Task: estimate the LDA result for CrSb₃S₈ in R3̄m, rhombohedral.
Answer: total magnetic moment per atom 0.1 Bohr magnetons per atom

Task: estimate the r²SCAN+rVV10 result for Zr₆FeCo₅ in Cmmm, orthorhombic.
Answer: total magnetic moment per atom 0.4 Bohr magnetons per atom

Q: What does LDA give for the (100) surface of CsCo2S2 in I4/mmm (7.4 Å film)?
A: The total magnetic moment per atom is 0.0 Bohr magnetons per atom.

Task: estimate the HSE06 result for a (1 1 0)-oriented InMnI₃ surface in C2/m, monoclinic (8.5 Å slab) (remark: not the ground state).
Answer: total magnetic moment per atom 1.0 Bohr magnetons per atom

Task: estimate the LDA result for a (1 0 0)-oriented tetragonal Rh₂CoSb surface (7.9 Å slab).
Answer: total magnetic moment per atom 0.5 Bohr magnetons per atom

Task: estimate the HSE12s result for a (001) film of YS (about 11 Å thick, with Mn for the outermost Y).
Answer: total magnetic moment per atom 1.2 Bohr magnetons per atom

Q: What does HSE06 give for a (0 1 0)-oriented RuIrCo₃ surface in Imm2, orthorhombic (7.1 Å slab)?
A: The total magnetic moment per atom is 1.7 Bohr magnetons per atom.

Q: What does PBEsol+SOC give for ZrTiI₅Br in Cm, monoclinic (remark: doubtful: the k-mesh, or the interpolation on it, may be too coarse)?
A: The total magnetic moment per atom is 0.1 Bohr magnetons per atom.

Q: What does r2SCAN give for a film with its surfaces parallel to the (101̄0) planes of CoPt₂O₆ (with a thickness of about 13 Å, orientation given in the ordered crystal's own axes)?
A: The total magnetic moment per atom is 0.5 Bohr magnetons per atom.

Q: What does r2SCAN give for a (1 1 0)-oriented Gd₂AgZn surface in P4/mmm, tetragonal (7.6 Å slab)?
A: The total magnetic moment per atom is 3.9 Bohr magnetons per atom.

Q: What does HSE06 give for a film with its surfaces parallel to the (100) planes of Fe₂CoPdNi₂ (film thickness ~11 Å, plane indexed on the ordered lattice, Ir replacing the outermost Ni atoms)?
A: The total magnetic moment per atom is 1.7 Bohr magnetons per atom.

Task: estimate the r²SCAN+rVV10 result for a (0 1 0)-oriented NiV₂O₆ surface in Amm2, orthorhombic (5.3 Å slab).
Answer: total magnetic moment per atom 0.2 Bohr magnetons per atom